Relaxed structures from a DFT study of an adlayer of N(CH3)2 on Si-terminated CoSi2(111)

They can include metastable forms and reference structures, such as a clean host or a free molecule. Learned potentials proposed many of the starting structures, and made any amorphous part.

A slab (36 Co and 72 Si atoms), relaxed in rev-vdW-DF2 with the first 54 atoms held:
108
Lattice="11.3475 0 0 -5.6737 9.8272 0 0 0 30" pbc="T T F"
Si 0 2.184 6
Si 3.783 2.184 6
Si 7.565 2.184 6
Si -1.891 5.46 6
Si 1.891 5.46 6
Si 5.674 5.46 6
Si -3.782 8.735 6
Si 0 8.735 6
Si 3.783 8.735 6
Co 1.891 1.092 6.772
Co 5.674 1.092 6.772
Co 9.456 1.092 6.772
Co 0 4.368 6.772
Co 3.783 4.368 6.772
Co 7.565 4.368 6.772
Co -1.891 7.643 6.772
Co 1.891 7.643 6.772
Co 5.674 7.643 6.772
Si 0 0 7.544
Si 3.783 0 7.544
Si 7.565 0 7.544
Si -1.891 3.276 7.544
Si 1.891 3.276 7.544
Si 5.674 3.276 7.544
Si -3.783 6.552 7.544
Si 0 6.552 7.544
Si 3.783 6.552 7.544
Si 1.891 1.092 9.088
Si 5.674 1.092 9.088
Si 9.456 1.092 9.088
Si 0 4.368 9.088
Si 3.783 4.368 9.088
Si 7.565 4.368 9.088
Si -1.891 7.643 9.088
Si 1.891 7.643 9.088
Si 5.674 7.643 9.088
Co 0 0 9.861
Co 3.783 0 9.861
Co 7.565 0 9.861
Co -1.891 3.276 9.861
Co 1.891 3.276 9.861
Co 5.674 3.276 9.861
Co -3.783 6.552 9.861
Co 0 6.552 9.861
Co 3.783 6.552 9.861
Si 0 2.184 10.633
Si 3.783 2.184 10.633
Si 7.565 2.184 10.633
Si -1.891 5.46 10.633
Si 1.891 5.46 10.633
Si 5.674 5.46 10.633
Si -3.782 8.735 10.633
Si 0 8.735 10.633
Si 3.783 8.735 10.633
Si -1.855 3.255 12.193
Si 1.927 3.255 12.193
Si 5.71 3.255 12.193
Si -3.747 6.531 12.193
Si 0.036 6.531 12.193
Si 3.818 6.531 12.193
Si -5.638 9.806 12.193
Si -1.855 9.807 12.193
Si 1.927 9.807 12.193
Co 0.033 2.165 12.938
Co 3.815 2.165 12.938
Co 7.598 2.165 12.938
Co -1.858 5.441 12.938
Co 1.924 5.441 12.938
Co 5.707 5.441 12.938
Co -3.75 8.716 12.938
Co 0.033 8.717 12.938
Co 3.815 8.716 12.938
Si 1.919 1.076 13.713
Si 5.702 1.076 13.713
Si 9.484 1.076 13.713
Si 0.028 4.352 13.713
Si 3.81 4.352 13.713
Si 7.593 4.352 13.713
Si -1.864 7.628 13.713
Si 1.919 7.627 13.713
Si 5.701 7.628 13.713
Si 0.028 2.168 15.256
Si 3.811 2.167 15.256
Si 7.593 2.168 15.256
Si -1.863 5.443 15.256
Si 1.92 5.443 15.256
Si 5.702 5.443 15.256
Si -3.754 8.719 15.256
Si 0.028 8.719 15.256
Si 3.811 8.719 15.256
Co 1.918 1.076 16.015
Co 5.7 1.077 16.015
Co 9.483 1.077 16.015
Co 0.027 4.352 16.015
Co 3.809 4.352 16.015
Co 7.592 4.352 16.015
Co -1.864 7.628 16.015
Co 1.918 7.628 16.015
Co 5.701 7.628 16.015
Si -1.87 3.263 16.695
Si 1.913 3.263 16.695
Si 5.695 3.263 16.695
Si -3.761 6.539 16.695
Si 0.022 6.539 16.695
Si 3.804 6.539 16.695
Si -5.652 9.815 16.695
Si -1.87 9.815 16.695
Si 1.913 9.815 16.695
